When the F-F pair (F_i–F_i) in wurtzite GaN (charge -1, spin 1/2, about Cs symmetry, nucleus: Ga with 4 N at 1.90 to 1.97 Å, 1.9 Å from the atom with the most spin, mean of 2 alike) is calculated with hybrid DFT (HSE06) (remark: the sign means little, as η is near 1), the quadrupole coupling eQVzz/h of ⁶⁹Ga is 21.0 MHz and the field-gradient asymmetry η is 0.98.

When interstitial Ga in β-Ga2O3 (space group C2/m) (charge +2, spin 1/2, about Cs symmetry, nucleus: Ga with 4 O at 1.82 to 2.13 Å and 1 Ga at 2.49 Å, part of the defect and with the most spin) is calculated with r²SCAN on HSE06 geometries (remark: this charge is never the stable one), the quadrupole coupling eQVzz/h of ⁶⁹Ga is -18.2 MHz and the net spin on the atom (in its Voronoi cell) is 0.269 electrons.